First-principles data

A surface Si atom (bonded to O and 2 Si, and to S of the adsorbate; 1.4 Å below the adsorbate-free surface's top heavy atom) beside adsorbed atomic S on dimerized Si(100) (2×1) fully covered by OH/H pairs, one per dimer, with the OH groups in line along one side of the row (adsorbate coverage of 0.85 per nm²) was studied in HSE06 ΔSCF on r2SCAN+rVV10 geometries (remark: its lab check passed, but had no case like this; a bond of the surface opens), where its Si 2p3/2 core-level binding energy (CLBE, from the surface's pre-adsorption vacuum level, aligned to one measured peak) equals 105.16 eV and its Si 2p3/2 relative binding energy (substrate line set to zero) equals 1.48 eV.